{"compound": "zinc-blende GaAs", "space_group": "F-43m", "system": "Zn on Ga's site next to a vacancy of As, charge -1, spin 1/2, about Cs symmetry, nucleus: As with 4 Ga at 2.45 to 2.49 Å, 2.49 Å from the atom with the most spin", "method": "PBEsol on HSE06 geometries", "remark": "this charge is never the stable one; the isotropic part lacks core polarization; in a test radical the isotropic part was over 25% off the all-electron value", "⁷⁵As isotropic hyperfine coupling constant a_iso [MHz]": 116, "axial component T of the As-75 hyperfine tensor (A∥ = a_iso + 2T) [MHz]": 13.9}